First-principles data

formula & system & functional & remark & result \\
\hline
single hydrogen atom on the (100) face of copper & - & transition-state theory on RPBE with r2SCAN+rVV10's prefactor & the same calculation in r2SCAN+rVV10 missed its lab check on barriers & site-to-site jump frequency per path along the easiest direction at 25 °C 5.8e+10 s⁻¹ \\
interstitial H in amorphous In-Ga-Zn-O with an In:Ga:Zn atomic ratio of 1:3:6 & sample #6, 154 atoms & HSE06 & a learned potential made the glass; the activation energy is too high, to judge by measurements & long-range diffusion barrier relative to the most stable site, q = +1 1.11 eV \\
dissociation of adsorbed MoO(OH)Cl2 into MoO2Cl2* and H* on Si-terminated t-MoSi2(112) (tetragonal) & - & harmonic transition-state theory on optB88-vdW//rev-vdW-DF2 & the same calculation in rev-vdW-DF2 missed its lab check on barriers & log10 of the forward rate coefficient in s⁻¹ at 200 °C 0.9; log10 of the forward rate coefficient in s⁻¹ at 300 °C 3.0; log10 of the forward rate coefficient in s⁻¹ at 400 °C 4.6; log10 of the site-normalized backward rate constant in s⁻¹ at unit coverages, 300 °C -1.0 \\
ligand-exchange pathway from SiCl4 + SiH3N(CH3)2 to SiCl3N(CH3)2 + SiH3Cl in the gas phase & - & ωB97X-D3(BJ) & - & Δ_rS(298 K, 1 bar) 7.0 J/(mol K); ΔZPE of reaction 1.0 kJ/mol \\
amorphous InGaZnO4 with a low mass density of 5.53 g cm⁻³ & In atom (bonded to 6 O at 2.13 to 2.46 Å), sample 1, generated by quenching, no defect introduced & HSE06 on r2SCAN geometries & such values missed their lab check, which had only other elements; a learned potential made the glass & ¹¹⁵In quadrupolar coupling constant C_Q -179 MHz \\
wurtzite Al0.75Sc0.25N with 16.7% Ga on the cation sublattice & (0001) film, in-plane biaxial strain -1%, a single quasi-random Al28Sc12Ga8N48 configuration & LDA & not checked against measurements & static dielectric tensor component ε_11 = ε_22 at constant strain (3 ∥ c) 9.56; c-axis static dielectric constant, strain-clamped 11.91 \\
gaseous InMeF & name: fluoro(methyl)indium & ωB97M-V//ωB97X-D3(BJ) & - & In 5s contribution to the hole orbital after ionisation without geometry relaxation 36 %; In 5p contribution to the hole orbital after ionisation without geometry relaxation 24 %; C 2p contribution to the hole orbital after ionisation without geometry relaxation 22 %; F 2p contribution to the hole orbital after ionisation without geometry relaxation 7 %; weight of the vertical-ionisation hole orbital outside the span of the occupied free-atom shells 7 %; root-mean-square orbital radius r_rms of the electron removed by vertical ionization 1.9 Å \\
gas-phase EI fragmentation pathway Al(CF3)Cl + e⁻ → Al(CF3) + Cl⁺ + 2e⁻ & - & PBE0-D3(BJ)//ωB97X-D3(BJ) & not checked against measurements & minimum energy thermochemically required for the reaction at 0 K 16.52 eV \\
zincblende boron nitride & Fe substituting for B, charge-neutral, N↑ − N↓ = 5 & r2SCAN + T-matrix and Boltzmann transport & this method missed its lab check; leaves out scattering by the defect's spin or reorientation & n_defect for a 10% reduction in κ_L at 300 K 3.5e+18 per cm³; n_defect for a 50% reduction in κ_L at 300 K 6.6e+19 per cm³ \\
the gas-phase reaction RuO4 + Si(NH2)4 → RuO3(NHSi(NH2)3)(OH) & second reactant: a molecular model of an amino group; surface modeled: silicon nitride & PBE0-D3(BJ)//ωB97X-D3(BJ) & not checked against measurements; a species has a lower, rearranged form & enthalpy change of the reaction at 298 K 78.8 kJ/mol \\
α-cristobalite SiO2(101) with 4.9 single silanols per nm² & reaction O-H* + SiMe3Cl + MeNH2 → O-SiMe3* + MeNH2·HCl (first ligand exchange), 1.63 nm² cell & r2SCAN+rVV10 & - & q_Bader of the reacting O atom at the TS -1.59 e; q_Bader of the reacting H atom at the TS 0.55 e; q_Bader of the reacting Si atom at the TS 2.92 e; q_Bader of the reacting Cl atom at the TS -0.77 e; q_Bader of the reacting N atom at the TS -1.14 e \\
unsupported (111) nanosheet comprising 6 cationic layers of orthorhombic Pca21-HfO2 & c as the polar axis, unpassivated & LDA on r2SCAN+rVV10 geometries & not checked against measurements; includes the effect of the field from its faces' net charge & slab energy in excess of the bulk crystal divided by the total area of both surfaces 1.709 J/m^2; relative energy with the bulk monoclinic (P21/c) phase set to zero 447.8 meV per cation \\
wurtzite CoO(0001) with 5.7 bridging OH per nm² (a model of cobalt's native oxide) & MoCl5 adsorbed on a full inhibitor layer of acetic acid (bound by AcOH + OH* → C2H3O2* + H2O; 5.7 per nm²), less one molecule per cell,, 1.40 nm² cell, gas at 10 Pa & transition-state theory on HSE06-D3(BJ)//r2SCAN+rVV10 & not checked against measurements; it binds more strongly between the inhibitors; with estimated vibrations & log₁₀ of the equilibrium fractional surface coverage of the undissociated molecule at 400 °C, reactions excluded -8.1 \\
hydroxylated MgO(111), with 13.1 bridging OH per nm², after adsorbing 4.4 HF per nm² & 0.92 nm² cell & r2SCAN+rVV10 & a rebuilt layer, which a real surface needn't reach; from a provisional projection & H-O ICOHP (avg.), added H attached to 1 O -9.34 eV; mean ICOBI per H–O bond, added H with 1 O neighbours 0.75 \\
Mo native oxide, modeled as a-MoO3 with 4.1 OH/nm² & reaction O-H* + RuO4 → O-RuO3(OH)*, in-plane cell area 1.46 nm² & HSE06-D3(BJ)//r2SCAN+rVV10 & r2SCAN+rVV10 missed its lab check on barriers; from a constrained structure, not a true saddle; one patch of a glass that a learned potential made & activation energy from the adsorbed state 1.06 eV; transition-state energy relative to the separated reactants 0.64 eV \\
amorphous In-Ga oxide (In:Ga = 1:1) & In atom (neighbours O at 2.07, 2.10, 2.10, 2.29, 2.32 and 2.55 Å; nearest metal Ga at 3.18 Å; 4.02 Å from the defect) at an O vacancy (charge +1; the missing O was bonded to 3 Ga; nearest metals Ga at 1.8 Å, Ga at 2.0 Å, Ga at 2.5 Å, In at 3.4 Å and Ga at 3.9 Å) & r²SCAN & a learned potential made the glass; it may ionize in a larger cell; this form is never the stable one in HSE06 & spin-up minus spin-down s-electron count in the atomic PAW sphere 0.006 electrons; p-projected spin density integrated over the atomic PAW sphere 0.004 electrons; d contribution to the atomic spin moment inside the PAW sphere 0.001 electrons \\
bare TiN(100) & ordered monolayer of the alkyne C14H26 (R-C≡CH → RCC* + ½ H2, R = dodecyl), 3.2 molecules per nm², 2 per cell & r2SCAN+rVV10 on rev-vdW-DF2 geometries & this kind of calculation missed its lab check; such changes were mostly too negative & ΔΦ 0.87 eV \\
the reaction CCN* → CN* + C* on Si-terminated tetragonal WSi2(112) & - & harmonic transition-state theory on r2SCAN+rVV10//rev-vdW-DF2 & the same calculation in rev-vdW-DF2 missed its lab check on barriers & log10 of the forward rate coefficient in s⁻¹ at 200 °C -6.0; log10 of the forward rate coefficient in s⁻¹ at 300 °C -2.6; log10 of the forward rate coefficient in s⁻¹ at 400 °C -0.1 \\
Ru(0001) (clean surface) & surface Ru atom (bonded to H and 9 Ru, and to Si of the adsorbate; 0.1 Å above the adsorbate-free surface's top heavy atom; one of 3 alike) beside the adsorbed product of the step SiH3* → SiH2* + H* (earlier: SiH4 dissociates at its bond to H), θ = 0.99 nm⁻² & RPBE ΔSCF on r2SCAN+rVV10 geometries & its lab check passed, but had no case like this; the product may have lower forms & Ru 3d5/2 core-level binding energy relative to E_F (calibrated against one experimental peak) 279.67 eV; E_B(Ru 3d5/2) − E_B(substrate Ru 3d5/2) -0.33 eV \\
O-deficient, Sc-doped monoclinic ZrO2 (P21/c), 6.25% of cation sites holding Sc and 1.56% of O sites empty for charge neutrality & coherent with the (001) plane of the polar phase at +3% biaxial strain, in its own most stable orientation, one SQS supercell (Zr30Sc2O63) & r2SCAN+rVV10 & - & volume per cation site 35.60 Å³; (σ_xx + σ_yy)/2 with z along the plane normal, tensile positive 3.9 GPa \\
gas-phase dissociation AlMe2(iPr)⁺ → AlMe2⁺ + iPr & - & ωB97M-V//ωB97X-D3(BJ) & not checked against measurements & D(0 K) 1.23 eV \\
non-crystalline In–Ga–Zn oxide with [In]:[Ga]:[Zn] = 3:1:2 & In atom (bonded to 5 O; 2.42 Å from the defect) at an O vacancy (charge +2; the missing O was bonded to 3 In and 1 Zn; nearest metals In at 2.4 Å, In at 2.4 Å, In at 2.4 Å, Zn at 2.9 Å and In at 3.2 Å) & r²SCAN & not checked against measurements; a learned potential made the glass; without the cell's charged background, about 0.2 eV higher per unit of positive charge; with the core hole its sign may differ & initial-state contribution to the In 1s binding energy shift from the average over In atoms in the defect-free film 0.56 eV; initial-state In 1s core-level binding energy shift relative to the same atom in the defect-free structure 0.36 eV \\
hafnium substituting for gallium at the 180-degree domain wall on (10-10) in wurtzite GaN & IDB* zigzag inversion boundary, net charge +1 on the defect, defect density on the wall 1 per 99 Å², wall moving as a whole flat front & r2SCAN on r2SCAN+rVV10 geometries & not checked against measurements; uncorrected for its images' field, which can attract the wall & barrier to the wall stepping through the defect in the more favourable direction 2.998 eV; barrier to the wall stepping through the defect in the less favourable direction 3.038 eV; overall barrier to wall passage through the defect, lower-barrier direction 3.499 eV; largest overall uphill energy for the domain wall to get past the defect, harder of the two directions 3.540 eV \\
missing oxygen atom in amorphous In-Ga-Zn oxide with In, Ga and Zn in the atomic ratio 1:1:4 & sample #2, 156 atoms & HISS + transition-state theory with r2SCAN prefactors & a learned potential made the glass; not checked against measurements; corrected for the glass's own relaxation & trap-limited defect diffusivity at 400 °C as log10(D in cm²/s), E_F at the CBM, trapping in charge state 0 -13.3 \\
cubic CsAuCl3 & relaxed using the r2SCAN functional & r²SCAN & without dispersion, so weakly bound layers or chains may lie too far apart & areal ballistic conductance for transport normal to the (001) plane 0.210 ×10¹⁵ S/m²; areal ballistic conductance for transport normal to the (110) plane 0.248 ×10¹⁵ S/m²; areal ballistic conductance for transport normal to the (111) plane 0.260 ×10¹⁵ S/m² \\
N2H4(ad) → NH2NH(ad) + H(ad) on Cp/Mo(110) (Cp precoverage 2.3 × 10¹⁴ cm⁻²) & slab cell with a surface area of 1.75 nm² & optB88-vdW//rev-vdW-DF2 & not checked against measurements & reaction energy relative to isolated adsorbed species, without coadsorbate interactions -1.43 eV \\
Cs + La system (two neutral atoms in free space) & lowest electronic state found, unrestricted calculation & scalar-relativistic CCSD(T) & unlike r2SCAN's & net number of unpaired electrons at 0.9 Å 0.00; net number of unpaired electrons at 1 Å 0.00; net number of unpaired electrons at 1.3 Å 2; net number of unpaired electrons at 1.5 Å 2; net number of unpaired electrons at 1.6 Å 2; net number of unpaired electrons at 1.8 Å 2 \\
bare CoSi2(111), ending in a Si-Co-Si trilayer & C atom (in C4F5; bonded to F and 2 C) of reacted hexafluorobutadiene (split into C4F5 (on Co and Si) and F (on Si)), coverage 0.91 per nm² & RPBE ΔSCF on r2SCAN+rVV10 geometries & its lab check passed, but had no case like this; other products may be lower & C 1s core-level binding energy relative to E_F (calibrated against one experimental peak) 285.09 eV \\
non-crystalline Si3N4 with surface concentrations [NH2] = 4.3 nm⁻² and [NH] = 4.3 nm⁻² & etch step (*N)SiF3 + HCl(g) → *NH + SiClF3(g) (HCl breaking the last Si-N back bond; once the site has reacted with 2 HF), surface Si with pre-reaction bonds to F of 1.58, 1.58 and 1.58 Å and to N of 1.67 Å, of which the 1.67 Å one breaks, lateral cell area 1.16 nm² & RPBE//r2SCAN+rVV10 & not checked against measurements; one patch of a glass that a learned potential made; one site of one small amorphous model; the surface is metastable, as it has a lower form & ΔE_ads prior to reaction (< 0 when bound) 0.05 eV \\
the gas-phase reaction CdEt2 → CdHEt + C2H4 & - & ωB97M-V//PBE0-D3(BJ) & not checked against measurements & reaction enthalpy ΔH_r at T = 298 K 86.7 kJ/mol; reaction Gibbs energy, Δ_rG, at T = 298 K and p = 1 bar 45 kJ/mol; reaction Gibbs energy, Δ_rG, at T = 500 K and p = 1 bar 15 kJ/mol; reaction Gibbs energy, Δ_rG, at T = 700 K and p = 1 bar -15 kJ/mol \\
CHNC adsorbed at the Ni-terminated (100) face of δ-Ni2Si, with axes b < a < c & - & rev-vdW-DF2 & this method missed its lab check & formation energy w.r.t. CH4(g) + NH3(g) + H2(g) 4.00 eV \\
gas-phase reaction Ge(NHMe)4 → GeH(NHMe)3 + HN=CH2 & - & ωB97M(2)//PBE0-D3(BJ) & not checked against measurements & reaction enthalpy ΔH_r at T = 298 K 129.6 kJ/mol \\